columbite-type V$_2$MgO$_6$
functional: DFT (r2SCAN)
electron mass (along c): 3.7 m_e
electron mass (along b): 5.5 m_e
electron mass (along a): 13 m_e

VGaIn$_2$O$_6$ in R3
functional: r²SCAN+U
electron mass (in the ab plane): 0.31 m_e
electron mass (along c): 0.43 m_e

SnSe$_2$O$_6$ in R3
functional: r²SCAN+rVV10
electron mass (in the ab plane): 1.5 m_e
electron mass (along c): 1.3 m_e

TcHg$_2$O$_2$F$_4$ in C2/m
functional: r²SCAN+rVV10
electron mass (at 21° from [101]): 0.58 m_e
electron mass (at 11° from [10−1]): 3.4 m_e
electron mass (along b): 5.8 m_e

Ba4CaMo3O12 in Immm
functional: r²SCAN+U
electron mass (along b): 0.76 m_e
electron mass (along a): 0.79 m_e
electron mass (along c): 7.2 m_e

Cs2Li2PaTe4 in C2/m
functional: r²SCAN+rVV10
electron mass (along b): 2.9 m_e
electron mass (at 3° from c): 21 m_e

Cs2NaBiCl6 in R-3
functional: r²SCAN+rVV10
electron mass (in the ab plane): 0.66 m_e
electron mass (along c): 0.73 m_e

CaGeO$_4$H$_2$ in Cc
functional: DFT (r2SCAN)
electron mass (at 10° from [101]): 0.45 m_e
electron mass (across that direction): 0.46 m_e